HSE gives the point defect H<sub>i</sub><sup>×</sup> in FrLiPo (P4/nmm) (24-site supercell) a calculated largest eigenvalue gap in the neighborhood of the Fermi level of 1.519 eV, a calculated occupied-unoccupied gap of 0.000 eV, a total magnetic moment per cell of 1 μB and a maximum spin magnetic moment on a single atom of 0.463 μB. r²SCAN gives Pd<sub>4</sub>Au<sub>4</sub>Ag (I4/mmm) an a-axis length of 8.497 Å, a lattice parameter c of 4.057 Å, a density of 14.98 g/cm³, an average nearest-neighbor distance ⟨d<sub>NN</sub>⟩ of 2.803 Å and a closest atom–atom distance of 2.771 Å. GGA-PBEsol gives a Sc<sub>5</sub>Pt<sub>4</sub>Ga(110) slab (P4/mmm) (9.3 Å thick film) a near-Fermi-level density of states (DOS, window half-width ≈ 0.2 eV) of 0.490 states/eV per atom. r²SCAN gives the point defect Cl<sub>N</sub><sup>×</sup> in RbNiC<sub>2</sub>N<sub>2</sub>Cl (I4/mmm) (28-site supercell) a mean outward NN displacement Δr around the defect of 0.159 Å and a maximum host-atom displacement of 0.281 Å. WC predicts that a neutral Si vacancy (site 2 of 3) in Ca2Rh3AlSi4 (P-4m2) (30-atom cell) has a near-Fermi-level density of states (DOS, window half-width ≈ 0.4 eV) of 0.510 states/eV per atom. DFT-LDA gives the (100) surface of Ag8Ge (I4/mmm) (8.6 Å film) an electron work function of 4.7 eV. HSE predicts that the point defect V<sub>Sr</sub><sup>×</sup> in SrRuAgP (P4/nmm) (32-site supercell) has a near-Fermi-level density of states (DOS, window half-width ≈ 0.4 eV) of 0.274 states/eV per atom. GGA-PBEsol gives a Pb<sub>3</sub>SnSe<sub>4</sub>(110) slab (P4/mmm) (9.1 Å thick film) a calculated band gap of 0.4 eV.